Calculated properties

LaInO [P4/nmm, no. 129]
functional: r²SCAN
ΔE_f: -2.28 eV/atom

RuGe2 [C2/m, no. 12]
functional: r²SCAN
ΔE_f: -0.23 eV/atom

TiRuNiAl [F-43m]
functional: RPA@PBEsol
remark: doubtful: it includes the strain energy of another functional's geometry
ΔE_f: -0.66 eV/atom

MnFe3Ag2Al6 [I4mm, no. 107]
functional: PET-OMat-S (machine-learned potential)
ΔE_f: -0.25 eV/atom

HgIn2TeSe3 [Cm, no. 8]
functional: AM05
ΔE_f: -0.40 eV/atom

CaHg2Zn2Te5 [R3m, no. 160]
functional: r²SCAN
ΔE_f: -0.58 eV/atom

LuWO4 [Cmmm]
functional: HSE
ΔE_f: -2.60 eV/atom

NbOIBr2 [C2, no. 5]
functional: LDA
remark: doubtful: it includes the strain energy of another functional's geometry
ΔE_f: -1.67 eV/atom

WRh2Al [P4/mmm]
functional: TM
ΔE_f: -0.60 eV/atom

LiNaGeF6 [P312, no. 149]
functional: r²SCAN
ΔE_f: -2.95 eV/atom

Y3Ru2Cu [P4/mmm, no. 123]
functional: PET-OMat-S (machine-learned potential)
ΔE_f: -0.31 eV/atom

CsAgAsCl6 [C2, no. 5]
functional: r2SCAN+SOC
ΔE_f: -1.02 eV/atom